{"compound": "gas-phase reaction YCp2Br → YCp2 + Br", "method": "a collision-limit estimate on PBE0-D3(BJ)", "remark": "not checked against measurements", "log10 of an upper bound on the high-pressure rate constant in s⁻¹ (200 °C)": -35.4, "log10 of an upper bound on the high-pressure rate constant in s⁻¹ (300 °C)": -26.3, "log10 of an upper bound on the high-pressure rate constant in s⁻¹ (400 °C)": -19.9}
{"compound": "gas-phase reaction W(CO)5(PF3) → W(CO)4(PF3) + CO", "method": "a collision-limit estimate on ωB97M-V//PBE0-D3(BJ)", "remark": "not checked against measurements", "log10 of an upper bound on the high-pressure rate constant in s⁻¹ (200 °C)": -2.3, "log10 of an upper bound on the high-pressure rate constant in s⁻¹ (300 °C)": 1.3, "log10 of an upper bound on the high-pressure rate constant in s⁻¹ (400 °C)": 3.8}
{"compound": "gas-phase reaction W(CO)5(NCMe) → W(CO)5 + MeCN", "system": "NCMe: acetonitrile", "method": "a collision-limit estimate on ωB97M(2)//PBE0-D3(BJ)", "remark": "not checked against measurements", "log10 of an upper bound on the high-pressure rate constant in s⁻¹ (200 °C)": 1.1, "log10 of an upper bound on the high-pressure rate constant in s⁻¹ (300 °C)": 4.0, "log10 of an upper bound on the high-pressure rate constant in s⁻¹ (400 °C)": 6.1}